Simulation summary

GaNi₅Pt₆ (Immm)
functional: r²SCAN
volume: 13 Å³/atom

LaPtZn (P-6m2)
functional: r²SCAN
volume: 22 Å³/atom

Ba₂Mg₃Zn₄ (Cmce)
functional: r²SCAN
volume: 26 Å³/atom

RbCuCoCl5 (P1)
functional: r2SCAN+U+rVV10
volume: 25 Å³/atom

Ta2Al5Ge5 (Cmcm)
functional: r²SCAN
volume: 18 Å³/atom

Nb₁₀Ta (C2/m)
functional: r²SCAN
volume: 18 Å³/atom

CaCu₄LaSi₂ (P-6m2)
functional: r²SCAN
volume: 18 Å³/atom

CoIn₂Se₄ (I-4)
functional: r2SCAN+rVV10
volume: 26 Å³/atom

GeNbTi (P-62m)
functional: r²SCAN
volume: 16 Å³/atom

La2Pt4AgZn3 (P-4m2)
functional: r²SCAN
volume: 20 Å³/atom

As₄CuGe₂Si (Fmm2)
functional: r²SCAN
volume: 22 Å³/atom

EuTe₆Th (Amm2)
functional: r2SCAN+rVV10
volume: 32 Å³/atom